With PET-OMAD-S (machine-learned potential), we obtain for Mg2Sc2Ti (I4/mmm) (remark: doubtful: it relaxed to a cell whose proportions differ from the given one's by over 8%) a lowest optical phonon at the zone centre (negative if imaginary) of 111.1 cm⁻¹.
With PET-OMat-S (machine-learned potential), we obtain for LiRhS2 (R-3m) a lowest optical phonon at the zone centre (negative if imaginary) of 108.1 cm⁻¹.
Calculations on Ru4Pt3 (Imm2) with PET-OMat-S (machine-learned potential) yield a lowest optical phonon at the zone centre (negative if imaginary) of 77.44 cm⁻¹.
With GGA-PBEsol, we obtain for FeCoNi (Pnma) a lowest optical phonon at the zone centre (negative if imaginary) of 112.9 cm⁻¹.
Calculations on Mo3Co3Ag2 (Pmm2) with EAM (force field) yield a lowest optical phonon at the zone centre (negative if imaginary) of 59.98 cm⁻¹.
With HSE06+D3(BJ), we obtain for C26H10F4S4 (P21/c) a lowest optical phonon at the zone centre (negative if imaginary) of 19.60 cm⁻¹.
Calculations on NbCo4Pt (F-43m) with GGA-PBEsol yield a lowest optical phonon at the zone centre (negative if imaginary) of 81.64 cm⁻¹.
With PET-MAD-S 1.6 (machine-learned potential), we obtain for Ba6InAu (I4/mmm) a lowest optical phonon at the zone centre (negative if imaginary) of 24.01 cm⁻¹.